Computed values

Task: estimate the r2SCAN result for a near-interfacial V_O center in the Al2O3 (amorphous)/β-Ga2O3(-201) stack (1.9 Å into the amorphous Al2O3 from interface 2, at a site bonded to 3 Al) (remark: one site in one model; shallow levels aren't counted; a lower structure may be missing).
Answer: stable charge across the gap of β-Ga2O3 2 e